Simulation summary

## Rb2GeClIBr2 [Immm, orthorhombic]
rSCAN results
remark: doubtful: it includes the strain energy of another functional's geometry
E_mix (ref. Rb2GeClBr3 and Rb2GeClI3, both Immm): 30.57 meV/atom